DFT results

1. VS2, 2D slab: DFT-PBEsol work function φ 5.51 eV
2. GeSb2Te4 (10-11) surface (R-3m, no. 166), 7.3 Å film: DFT-PBEsol work function φ 4.56 eV
3. CoTiZrSi2 (1 0 0) surface (I-4m2, no. 119), 3.8 Å film: DFT-r2SCAN work function φ 3.68 eV
4. LuSi2 (P6/mmm), (11-20) surface, 10.2 Å film: DFT-PBEsol work function φ 3.92 eV
5. MoW2Si6 (0 0 1) surface (C222, no. 21), 6.6 Å film: revPBE work function φ 4.20 eV
6. rutile VO2 (1 0 0) surface, 4.5 Å film: DFT-PBEsol work function φ 5.41 eV [experimental value: VO2 (P21/c): work function = 4.81 eV]
7. Al2SrSi2 (10-11) surface (P-3m1, no. 164), 9.7 Å film: PW91 work function φ 3.26 eV
8. hcp Sc (P63/mmc), (0001) surface, 7.6 Å film: DFT-PBEsol work function φ 3.52 eV [experimental value: Sc (hcp, P63/mmc): work function = 3.5 eV]
9. Ta2HfO6 (1 0 0) surface (I4/mmm, no. 139), 3.5 Å film: revPBE work function φ 2.89 eV
10. ScSbSeTe2 (R3m, no. 160), 2D slab, 2 layers: PBE+D3(BJ) (remark: doubtful) work function φ 5.61 eV
11. BiIn2 (11-20) surface (P6_3/mmc, no. 194), 8.1 Å film: DFT-PBEsol work function φ 3.77 eV
12. Pd2LaGe2 (1 0 0) surface (I4/mmm, no. 139), 8.8 Å film: DFT-PBE work function φ 3.97 eV
13. FeVSi2 (P21), (100) surface, 9.1 Å film: DFT-PBEsol (remark: doubtful) work function φ 3.78 eV
14. SnZnCTe (11-20) surface (R3m, no. 160), 5.7 Å film: revPBE work function φ 4.38 eV
15. WZrTe8 (1 0 0) surface (P422, no. 89), 6.6 Å film: DFT-PBE work function φ 4.53 eV
16. monoclinic Co3Se4 (0 0 1) surface, 5.3 Å film: DFT-PBEsol work function φ 5.01 eV
17. WVZr2S8, 2D slab: DFT-PBE (remark: not the ground state) work function φ 5.50 eV
18. ordered Sn0.5Si1.5Ge3Pb (10-10) surface (P31m, no. 157), 18.7 Å film: DFT (LDA) work function φ 4.23 eV
19. Al2CoIr (1 1 0) surface (Fm-3m, no. 225), 16.5 Å film: RPBE work function φ 4.78 eV
20. SnPb5Se6 (0 1 0) surface (C2/m, no. 12), 19.3 Å film: DFT-PBEsol work function φ 4.18 eV
21. HfSe2, P substituting for Se in a sheet, under -0.8% of biaxial strain in its plane, 7.14% P: DFT-PBEsol work function φ 5.88 eV
22. TaSe2, vanadium substitutional on Ta in a sheet, 1 in 12: DFT-PBEsol work function φ 4.77 eV
23. CoAgAl (I4mm), (100) surface, 5.8 Å film: DFT-PBE work function φ 4.18 eV
24. In, film with its surfaces parallel to the (111) planes, about 8 Å thick, with Au for the outermost In: DFT-r2SCAN work function φ 4.03 eV